DFT results

Calculations on a threefold-coordinated Ga atom with one dangling bond and three As neighbours, near the interface between HfO2 and GaAs(110) (1.0 Å into the GaAs from interface 1, the upper (110) face of GaAs against HfO2, total charge 0, reaction: Ga• + H2 → Ga-H + H) with RPBE (remark: one path at one site in one model; the H2 is bound to the site; the released atom ends up bonded, not free; the products have a lower arrangement; not checked against measurements) yield an EFS relative to neutral DB + H2(g) of 1.06 eV.
Calculations on a threefold-coordinated Ga atom with one dangling bond and three N neighbours, near the interface between SiO2 and GaN(1-100) (0.7 Å into the GaN from interface 1, total charge 0, reaction: Ga• + H2 → Ga-H + H) with HISS (remark: one path at one site in one model; the end was held apart, and is no minimum; not checked against measurements) yield an EFS relative to neutral DB + H2(g) of 1.32 eV.
With HISS, we obtain for an N DB with three Ga back bonds near the Al₂SiO₅/(0001) GaN interface (1.1 Å into the GaN from interface 2, the N face, (000-1), of GaN against Al2SiO5, total charge 0, reaction: N• + H2 → N-H + H) (remark: one path at one site in one model; the released atom ends up bonded, not free; not checked against measurements) an EFS relative to neutral DB + H2(g) of -0.28 eV and a reaction energy from isolated reactants to isolated products of -0.35 eV.
Calculations on a Si dangling bond bonded to three C atoms near the interface between nitrided SiO2 and the polar faces of 4H-SiC (0.7 Å into the 4H-SiC from interface 1, the Si face, (0001), of 4H-SiC against nitrided SiO2, total charge 0, reaction: Si• + H2 → Si-H + H) with LC-ωPBE (remark: one path at one site in one model; the end is hardly a minimum; the same calculation in HSE06 missed its lab check) yield an EFS relative to neutral DB + H2(g) of 0.73 eV.
With HISS, we obtain for a Si dangling bond back-bonded to three C atoms near the Al2O3/4H-SiC(0001) interface (0.9 Å into the 4H-SiC from interface 1, the Si face, (0001), of 4H-SiC against Al2O3, total charge 0, reaction: Si• + H2 → Si-H + H) (remark: one path at one site in one model; the end was held apart, and is no minimum; the same calculation in HSE06 missed its lab check) an EFS relative to neutral DB + H2(g) of 1.13 eV.
Calculations on a Ga dangling bond (backed by three N) near the interface of Si3N4 on GaN(1-100) (0.7 Å into the GaN from interface 1, total charge 0, reaction: Ga• + H2 → Ga-H + H) with hybrid DFT (HSE06) (remark: one path at one site in one model; the end was held apart, and is no minimum; not checked against measurements) yield an EFS relative to neutral DB + H2(g) of 1.74 eV.
Calculations on a Ga DB (Sb_2O back-bonded) near Al2O3/GaSb(001) with Ga termination (0.2 Å into the GaSb from interface 1, the upper cation-terminated (001) face of GaSb against Al2O3, total charge 0, reaction: Ga• + H2 → Ga-H + H) with RPBE (remark: one path at one site in one model; the released atom ends up bonded, not free; the products have a lower arrangement; not checked against measurements) yield an EFS relative to neutral DB + H2(g) of 1.31 eV.
Calculations on a Si dangling bond (backed by three Si) near the interface of HfSiO4 on Si(001) (0.6 Å into the Si from interface 1, the upper (001) face of Si against HfSiO4, total charge 0, reaction: Si• + H2 → Si-H + H) with DFT (r2SCAN) (remark: one path at one site in one model; the released atom ends up bonded, not free; the products have a lower arrangement; the same calculation in HSE06 missed its lab check) yield an EFS relative to neutral DB + H2(g) of 1.06 eV.
Calculations on an N DB with three Ga back bonds near the Al₂O₃/(0001) GaN interface (1.0 Å into the GaN from interface 2, the N face, (000-1), of GaN against Al2O3, total charge 0, reaction: N• + H2 → N-H + H) with RPBE (remark: one path at one site in one model; not checked against measurements) yield an EFS relative to neutral DB + H2(g) of 0.43 eV and a reaction energy from isolated reactants to isolated products of 0.01 eV.
Calculations on a Si DB backed by three O atoms near the Si0.75Ge0.25(110)/SiO2 interface, Si0.75Ge0.25 strained to Si (4.3 Å into the amorphous SiO2 from interface 2, total charge 0, reaction: Si• + H2 → Si-H + H) with DFT (r2SCAN) (remark: one path at one site in one model; the products have a lower arrangement; the same calculation in HSE06 missed its lab check) yield an EFS relative to neutral DB + H2(g) of 0.48 eV.
With LC-ωPBE, we obtain for a near-interface Si dangling bond with three O neighbours in SiO2/Si(001) (model 2) (2.6 Å into the amorphous SiO2 from interface 1, total charge 0, reaction: Si• + H2 → Si-H + H) (remark: one path at one site in one model; the products have a lower arrangement; the same calculation in HSE06 missed its lab check) an EFS relative to neutral DB + H2(g) of 0.38 eV.
With RPBE, we obtain for a Ge dangling bond back-bonded to three Ge atoms near the GeO2/Ge(001) interface (0.9 Å into the Ge from interface 1, total charge 0, reaction: Ge• + H2 → Ge-H + H) (remark: one path at one site in one model; the end is hardly a minimum; not checked against measurements) an EFS relative to neutral DB + H2(g) of 2.05 eV.
With RPBE, we obtain for an N DB with two Si back bonds near the Si3N4/Al0.25Ga0.75N interfaces on the polar faces (1.8 Å into the amorphous Si3N4 from interface 2, the N face, (000-1), of Al0.25Ga0.75N against Si3N4, total charge 0, reaction: among the atoms of N• + H2, a step that breaks N-H and N-H and forms N-Si, N-H and Si-H) (remark: one path at one site in one model; the products have a lower arrangement; not checked against measurements) an EFS relative to neutral DB + H2(g) of 0.17 eV.
Calculations on an N dangling bond (back-bonded to two Ga and one Al) near the Al2O3/Al0.25Ga0.75N(0001) interface (1.1 Å into the Al0.25Ga0.75N from interface 2, the N face, (000-1), of Al0.25Ga0.75N against Al2O3, total charge 0, reaction: N• + H2 → N-H + H) with hybrid DFT (HSE06) (remark: one path at one site in one model; not checked against measurements) yield an EFS relative to neutral DB + H2(g) of 0.24 eV and a reaction energy from isolated reactants to isolated products of -0.28 eV.